Calculations on an interstitial copper atom in beta-Ga2O3 [C2/m] with DD-RSH-CAM (remark: a lower state may be missing; this method missed its lab check on levels) yield an emission width at 300 K (hole capture at charge +1) of 0.73 eV.
With HSE06 hybrid DFT, we obtain for Cr on Ge's site in GeSi3 [P-4m2] (an ordered alloy) (remark: this method missed its lab check on levels) an emission width at 300 K (hole capture at charge -1) of 0.21 eV.
With HSE06 hybrid DFT, we obtain for ruthenium on the germanium site in alpha-GeSe [Pnma] (remark: a charge may not be stable) an emission width at 300 K (hole capture at charge -1) of 0.35 eV.
Calculations on scandium on the silicon site in 3C-SiC [F-43m] with DD-RSH-CAM (remark: this method missed its lab check on levels) yield an emission width at 300 K (electron capture at charge 0) of 0.49 eV.
Calculations on an interstitial carbon atom in cubic BN with DD-RSH-CAM (remark: a lower state may be missing; this method missed its lab check on levels) yield an emission width at 300 K (electron capture at charge +1) of 0.72 eV.
Calculations on hafnium on the barium site in tetragonal perovskite BaTiO3 with DD-RSH-CAM (remark: the perfect host is probably unstable at 0 K) yield an emission width at 300 K (hole capture at charge +1) of 0.79 eV.
Calculations on an interstitial tantalum atom in monoclinic HfO2 with DD-RSH-CAM (remark: a lower state may be missing; this method missed its lab check on levels) yield an emission width at 300 K (hole capture at charge +3) of 0.69 eV.
Calculations on tantalum on the lithium site in ferroelectric LiNbO3 [R3c] with DD-RSH-CAM yield an emission width at 300 K (hole capture at charge +3) of 0.67 eV.
With DD-RSH-CAM, we obtain for germanium on the sulfur site in rhombohedral MoS2 (3a site, CN = 3 (Mo), d_avg = 2.40 Å) an emission width at 300 K (hole capture at charge -2) of 0.19 eV.
With DD-RSH-CAM, we obtain for an interstitial tantalum atom in monoclinic GaAl7N8 [Cm] (chemically ordered alloy) (remark: a lower state may be missing; this method missed its lab check on levels) an emission width at 300 K (hole capture at charge +2) of 0.58 eV.
Calculations on iridium on the silicon site in alpha-Si3N4 [P31c] (Wyckoff position 6c, coordinated by 4 N at an average distance of 1.74 Å) with DD-RSH-CAM yield an emission width at 300 K (hole capture at charge -1) of 0.66 eV.
Calculations on chlorine on the fluorine site in α-AlF3 [R-3c] with DD-RSH-CAM yield an emission width at 300 K (electron capture at charge +1) of 0.87 eV.
With DD-RSH-CAM, we obtain for an interstitial molybdenum atom in cubic BAs [F-43m] (remark: a lower state may be missing; this method missed its lab check on levels) an emission width at 300 K (electron capture at charge +1) of 0.18 eV.
Calculations on phosphorus on the nitrogen site in monoclinic InAl7N8 [Cm] (ordered alloy, Wyckoff position 2a, coordinated by 4 Al at an average distance of 1.94 Å) with DD-RSH-CAM yield an emission width at 300 K (electron capture at charge +1) of 0.59 eV.
With HSE06 hybrid DFT, we obtain for an interstitial titanium atom in rutile SnO2 (remark: a lower state may be missing; this method missed its lab check on levels) an emission width at 300 K (hole capture at charge +3) of 0.70 eV.
With DD-RSH-CAM, we obtain for cerium on the indium site in rhombohedral ZnInGaO4 [R3m] (remark: not checked against measurements) an emission width at 300 K (hole capture at charge 0) of 0.73 eV.
Calculations on Zn on Sc's site in ScAl7N8 [Cm] (an ordered alloy) with DD-RSH-CAM (remark: this method missed its lab check on levels) yield an emission width at 300 K (electron capture at charge 0) of 0.61 eV.
With DD-RSH-CAM, we obtain for iridium on the aluminum site in CuAu-ordered GaAlAs2 [P-4m2] (chemically ordered alloy) (remark: a lower state may be missing) an emission width at 300 K (electron capture at charge +1) of 0.28 eV.
Calculations on antimony on the sulfur site in zinc-blende CdS [F-43m] with DD-RSH-CAM (remark: this method missed its lab check on levels) yield an emission width at 300 K (electron capture at charge 0) of 0.39 eV.
With DD-RSH-CAM, we obtain for calcium on the yttrium site in C-type Y2O3 (8a site, CN = 6 (O), d_avg = 2.28 Å) (remark: a lower state may be missing; this method missed its lab check on levels) an emission width at 300 K (electron capture at charge 0) of 0.72 eV.
With DD-RSH-CAM, we obtain for an interstitial lithium atom in wurtzite BeO (remark: a lower state may be missing; this method missed its lab check on levels) an emission width at 300 K (hole capture at charge 0) of 1.31 eV.
With DD-RSH-CAM, we obtain for an interstitial cobalt atom in rutile (TiO2) (remark: a lower state may be missing; this method missed its lab check on levels) an emission width at 300 K (electron capture at charge +3) of 0.72 eV.
Calculations on tantalum on the zirconium site in orthorhombic HfZrO4 [Cmmm] with HSE06 hybrid DFT (remark: this method missed its lab check on levels) yield an emission width at 300 K (hole capture at charge 0) of 0.76 eV.
Calculations on an interstitial nitrogen atom in 2H-WSe2 [P63/mmc] with DD-RSH-CAM (remark: a lower state may be missing; this method missed its lab check on levels) yield an emission width at 300 K (electron capture at charge 0) of 0.18 eV.